Calculated properties

r2SCAN predicts that the (010) surface of HfGe [Cmcm] (10.0 Å film) has a density of states N(E) averaged over approximately E_F ± 0.2 eV of 0.536 states/eV per atom.
r2SCAN+rVV10 gives the neutral Ge self-interstitial (Ge_i) in Sc2Ge2Te5 [No. 160] (36-atom simulation cell) a density of states N(E) averaged over approximately E_F ± 0.4 eV of 0.225 states/eV per atom.
PBEsol predicts that As substituting for Sb (next to 3 Ca, 1 Hf and 2 Zr) in Ca2HfZrSb4 [P2/m] (1 in 16) has a density of states N(E) averaged over approximately E_F ± 0.4 eV of 0.278 states/eV per atom.
PBEsol predicts that body-centered tetragonal In has a density of states N(E) averaged over approximately E_F ± 0.4 eV of 0.486 states/eV per atom.